HSEsol predicts that Ag2Pt7 (P-31m, no. 162) has a computed bandgap of 0.00 eV.
r2SCAN predicts that the (110) facet of Cu2MoNi (P4mm, no. 99) (t_film = 3.7 Å) has a computed bandgap of 0.00 eV.
HSE03 gives a (100) film of Ta6Ru5Rh (about 12 Å thick ({110} on the underlying tetragonal axes), with Fe for the outermost Ru) a computed bandgap of 0.00 eV.
HSE06 gives a (010) film of MoPt2Si2Ge (about 9 Å thick (on the ordered crystal's own axes), with V for the outermost Si) a computed bandgap of 0.00 eV.